DFT results

Within PET-OMat-S+D3(BJ) (machine-learned potential), ordered LiIn$_{0.5}$Ga$_{0.5}$O$_{2}$ [I-4, No. 82] (remark: without LO-TO splitting) is found to have a highest Γ-point phonon frequency of 626 cm-1.

ScNb2Si2 [P4/mbm] was studied in PET-MAD-S 1.6 (machine-learned potential) (remark: without LO-TO splitting), where its highest Γ-point phonon frequency equals 436 cm-1.

Al$_{2}$Co$_{3}$W [P4/mmm, No. 123] (+1.5% biaxial strain in the (001) plane) was studied in PET-OMat-S (machine-learned potential) (remark: without LO-TO splitting), where its highest Γ-point phonon frequency equals 372 cm-1.

TiS [P-6m2, No. 187] was studied in GFN1-xTB (tight binding) (remark: without LO-TO splitting), where its highest Γ-point phonon frequency equals 290 cm-1.

half-Heusler RuZrTe was studied in WC (remark: without LO-TO splitting), where its highest Γ-point phonon frequency equals 215 cm-1.

Within rev-vdW-DF2, AlPS4 [I222] (remark: without LO-TO splitting) is found to have a highest Γ-point phonon frequency of 564 cm-1.

Ba6InGaO10 [I-42m] (+1.5% biaxial strain in the (001) plane) was studied in r2SCAN meta-GGA (remark: without LO-TO splitting), where its highest Γ-point phonon frequency equals 625 cm-1.

Ga$_{2}$Co$_{2}$La [I4/mmm, No. 139] was studied in HSE06 hybrid DFT (remark: without LO-TO splitting), where its highest Γ-point phonon frequency equals 293 cm-1.

AlYPAs [R3m, No. 160] was studied in r2SCAN meta-GGA (remark: without LO-TO splitting), where its highest Γ-point phonon frequency equals 425 cm-1.

Within r2SCAN meta-GGA, Ti$_{3}$Cu$_{3}$NbTa [P4mm, No. 99] (remark: without LO-TO splitting) is found to have a highest Γ-point phonon frequency of 289 cm-1.

Within r2SCAN meta-GGA, D1a Ni$_{4}$W (remark: without LO-TO splitting) is found to have a highest Γ-point phonon frequency of 271 cm-1.

YLuBiO2 [I4mm] was studied in r2SCAN meta-GGA (remark: without LO-TO splitting), where its highest Γ-point phonon frequency equals 554 cm-1.